Computed values

When ZrPt (space group Pnma) is calculated with r2SCAN, the states at Fermi level with spin-orbit coupling is 0.59 per eV per atom and the cohesive energy with spin-orbit coupling is 6.55 eV/atom.
We ran r2SCAN+rVV10 on PtV2Se7 (space group #12) and found that its states at Fermi level with spin-orbit coupling is 0.16 per eV per atom.
We ran r2SCAN on Gd3PuB24 (space group #123) and found that its states at Fermi level with spin-orbit coupling is 0.21 per eV per atom.
We ran r2SCAN on Y2FeIr4P3 (space group #115) and found that its states at Fermi level with spin-orbit coupling is 0.22 per eV per atom and its cohesive energy with spin-orbit coupling is 5.85 eV/atom.
We ran r2SCAN on Mg2Pt3Ge (space group #166) and found that its states at Fermi level with spin-orbit coupling is 0.20 per eV per atom.
When Hf2TiPt9 (space group #123) is calculated with r2SCAN, the states at Fermi level with spin-orbit coupling is 0.11 per eV per atom and the cohesive energy with spin-orbit coupling is 6.29 eV/atom.
When Pt6Ge5 (space group P21/m) is calculated with r2SCAN, the states at Fermi level with spin-orbit coupling is 0.17 per eV per atom.
When Ca2YbCu2O4Br2 (space group I4/mmm) is calculated with r2SCAN+U+rVV10, the states at Fermi level with spin-orbit coupling is 0.53 per eV per atom.
We ran r2SCAN on Ti3Pt4Zn2 (space group C2/m) and found that its states at Fermi level with spin-orbit coupling is 0.71 per eV per atom and its cohesive energy with spin-orbit coupling is 4.95 eV/atom.
We ran r2SCAN on PdSnTe (space group P213) and found that its states at Fermi level with spin-orbit coupling is 0.25 per eV per atom.
We ran r2SCAN on La12Si5Bi (space group #71) and found that its states at Fermi level with spin-orbit coupling is 0.68 per eV per atom.
When Hf2NiPt9 (space group #123) is calculated with r2SCAN, the states at Fermi level with spin-orbit coupling is 0.65 per eV per atom and the cohesive energy with spin-orbit coupling is 6.02 eV/atom.